formula & symmetry & case & theory & remark & result \\
\hline
bare anatase TiO2(101) & - & ordered monolayer of the thiol C12H23F3S (R-SH → RS* + H*, R = 12,12,12-trifluorododecyl, H* on a surface anion), 3.88 molecules per nm², 3 per cell & r2SCAN+rVV10 on rev-vdW-DF2 geometries & this kind of calculation missed its lab check; such changes were mostly too negative; protons moved, so the layer isn't quite the equation's product & WF shift vs. uncoated substrate (flat-band vacuum-level step) 0.29 eV \\
Zn-doped, O-deficient tetragonal Hf₀.₅Zr₀.₅O₂ (P42/nmc) with Zn on 3.12% of cation sites and compensating vacancies on 1.56% of O sites & - & epitaxial constraint: polar phase (111), biaxial strain 0%, orientation of lowest energy for this phase, 1 SQS, Zr₁₆Hf₁₅ZnO₆₃ & r2SCAN+rVV10 & not checked against measurements & smallest pseudocubic lattice constant 5.071 Å; middle pseudocubic lattice parameter 5.072 Å; longest pseudocubic lattice constant 5.190 Å \\
molecule of O₂ occupying an interstice in an amorphous oxide of Ga and Zn in the atomic ratio 1:1 & - & adjacent to a void, where the charge 0 state is a triplet O₂ molecule with one O bound to Zn (2.39 Å) and one bound to no metal & HSE06 (relaxed in HSE06) & a learned potential made the glass; not checked against measurements, and a related check on crystals missed; one site in one model & (0/2-) defect level below the bottom of the conduction band 0.86 eV; (0/-) defect level below the bottom of the conduction band 1.20 eV; (-/2-) defect level below the bottom of the conduction band 0.53 eV \\
6.25 cat.% Ge-doped tetragonal ZrO₂ (P42/nmc) with 3.12% uncompensated O vacancies per O site & - & fully relaxed, single Zr₃₀Ge₂O₆₂ SQS & r²SCAN & not checked against measurements & smallest pseudocubic lattice constant 5.094 Å; middle pseudocubic lattice parameter 5.095 Å; longest pseudocubic lattice constant 5.215 Å \\
[Si(C₃H₃O₄)(OH)₃] dissolved in water & - & tetrahedral, singlet, ligand bound by 1 carboxyl O, protonated at carboxyl O; ligand, in any protonation state: malonate & ωB97M-V/SMD//B3LYP-D4 with no outer waters & - & HOMO energy level (E_HOMO) -11.039 eV; LUMO eigenvalue (state may have diffuse character) 0.612 eV; solvation energy ΔE_solv in implicit solvent -90.3 kJ/mol; dipole moment 4.67 D \\
cubic scandium trialuminide & Pm-3m, No. 221 & Al-rich by 0.2 at.% & RPBE + dilute-defect thermodynamics & the same calculation in r2SCAN missed its lab check on diffusion in compounds; a lower path may exist & Q_eff (E_f + E_m) for diffusion via Sc vacancies at 300 °C 3.22 eV; effective E_a of diffusion by the divacancy mechanism at 300 °C, sum of formation and migration energies 3.12 eV \\
CHCCHCCH adsorbed on the Mo(321) surface & - & - & rev-vdW-DF2 & - & d_min(C–Mo), adsorbate C to surface Mo 2.15 Å; longest carbon-hydrogen bond length in the adsorbate 1.11 Å; longest C-C bond length in the adsorbate 1.47 Å \\
h-Al₂Ti & - & DFT-r2SCAN optimised structure, a_0 < c_0 < b_0 & HSE06 + Boltzmann transport with a constant relaxation time & the same calculation in r2SCAN missed its lab check on Hall coefficients for a constant mean free path & low-field ordinary Hall constant at 295 K for a field applied along the a direction (positive if hole-like) -3.41 ×10⁻¹⁰ m³/C; ordinary R_H (B ∥ b, B → 0, 295 K) 0.766 ×10⁻¹⁰ m³/C; weak-field ordinary Hall constant at 295 K for a c-axis field (positive if hole-like) 1.45 ×10⁻¹⁰ m³/C; direction-averaged ordinary low-field Hall coefficient R_H at 295 K (negative for electrons) -0.398 ×10⁻¹⁰ m³/C \\
the gas-phase dissociative electron attachment e⁻ + Te(NMe2)(OH) → Te(NMe2) + OH⁻ & - & - & ωB97M-V//ωB97X-D3(BJ) & not checked against measurements & thermochemical onset at 0 K 1.01 eV \\
formation of C* and CCCCC* from open-chain C6* on the Al-terminated Al₃Ta(110) slab & - & chain-C6: a chain of bare carbon atoms & r2SCAN+rVV10//rev-vdW-DF2 & the same calculation in rev-vdW-DF2 missed its lab check & forward barrier E_a,fwd, referenced to the adsorbed reactant 1.49 eV \\
the gas-phase reaction [AlMe2Cl]2 → 2 AlMe2Cl & - & - & a collision-limit estimate on CCSD(T)//PBE0-D3(BJ) & not checked against measurements & log10 k_∞ (s⁻¹), upper bound, 200 °C 5.3; log10 k_∞ (s⁻¹), upper bound, 300 °C 7.7; log10 k_∞ (s⁻¹), upper bound, 400 °C 9.3 \\
the gas-phase dissociation Ti(OEt)2 → Ti(OEt) + OEt & - & - & r2SCAN-D4//ωB97X-D3(BJ) & not checked against measurements; a ground state's spin is unsure; a structure keeps a stray imaginary mode & ΔE_diss(0 K) 4.80 eV \\
pristine Ru(0001) & - & reaction Ru(EtCp)2 → C14H17Ru* + H* (by C-H scission; Ru(EtCp)2 = bis(ethylcyclopentadienyl)ruthenium) at a full inhibitor layer of 1,2,4-triazole (bound by triazole → C2H3N3*; 3.8 per nm²), in-plane cell area 1.57 nm², pressure of the gas 10 Pa & transition-state theory on optB88-vdW//r2SCAN+rVV10 & not checked against measurements; an unconfirmed saddle; the inhibitors move aside, over an unknown barrier; with estimated vibrations & k_B T² d ln k/dT for the reaction from the adsorbed state at 250 °C 0.84 eV; log10 of the surface reaction rate constant relative to the adsorbed state, k in s⁻¹, T = 250 °C 4.7; log10 of the reverse rate constant in s⁻¹ at 250 °C 9.9; log10 of the fraction of impinging molecules that react at 250 °C -5.4 \\
gas-phase dissociative electron attachment e⁻ + SiH3(Me-amd) → SiH2(Me-amd) + H⁻ & - & Me-amd: N,N'-dimethylacetamidinato & B2GP-PLYP-D3(BJ)//ωB97X-D3(BJ) & not checked against measurements & thermochemical onset at 0 K 3.29 eV \\
diamond-cubic germanium & Fd-3m, No. 227 & hydrogen interstitial neighboring a substitutional aluminum atom, at the measured lattice, charge 0, atom: Ge with 1 Al at 2.41 Å and 3 Ge at 2.43 to 2.44 Å, 2.4 Å from the defect & HSE06 ΔSCF on r2SCAN geometries & such values missed their lab check; one k-point can split like atoms by about 0.3 eV & Ge 2p core-electron binding energy shift (ΔCEBE) relative to the pristine lattice -0.34 eV \\
unsupported 6-cation-layer HfO₂ (100) slab cleaved from the antipolar Pbca phase & - & planes indexed in a 10.0 Å × 5.2 Å × 5.0 Å cell, peroxide-type O adatom coverage of 2 per 26 Å² cell on each face & PBEsol on r2SCAN+rVV10 geometries & not checked against measurements & γ_surf (mean of both faces, relative to the crystal and free O2 at 0 K) 2.02 J/m²; energy with respect to the bulk monoclinic (P21/c) phase and isolated O₂ at 0 K 593.5 meV per cation; E(parent bulk) − E(monoclinic P21/c bulk) 42.3 meV per cation; adsorption energy per O atom as peroxide, relative to the bare film and O₂ (negative if favorable) 0.055 eV; absolute difference in E_vac between the top and bottom surfaces 1.18 eV \\